First-principles data

MgZn3STe3 in Amm2; LAK; computed bandgap energy: 1.19 eV
cubic Se4 Tl3 V1 in I-43m, no. 217, (111) biaxial strain, ε<sub>∥</sub> = +4.5%, ε<sub>⊥</sub> = 0; PBEsol; computed minimum direct energy gap: 1.529 eV
rhombohedral Al3 Sc2 Zn1 in R-3m, no. 166, (0001) biaxial strain, ε<sub>∥</sub> = +1.5%, ε<sub>⊥</sub> = 0; r2SCAN; average nearest-neighbour interatomic distance: 2.796 Å; distance from scandium to the closest atom in its first coordination shell: 3.097 Å; maximum first-shell bond length around scandium: 3.309 Å
Sn3Ge3S3Te2Se in Cm; PBEsol; V/N: 24.4 A^3/atom
tetragonal Co1 Mn1 P2 Sr1 in I-4m2, no. 119, in the SrMnIrP<sub>2</sub> lattice; HSE06; computed bandgap energy: 0.00 eV
rhombohedral Be1 Nb3 Ta2 in R-3m, no. 166; MACE-MPA-0 (machine-learned potential) (remark: without LO-TO splitting); highest phonon wavenumber at q = 0 (without LO–TO splitting): 439 cm^-1
trigonal B4 P3 Sb1 in P3m1, no. 156, +0.5% [1-100] uniaxial strain; HSE12s; computed bandgap energy: 0.47 eV
CdAlInS4 in I-4; BLYP; computed bandgap energy: 1.54 eV [lab value: CdAlInS4 (hexagonal): band gap = 3.2 eV]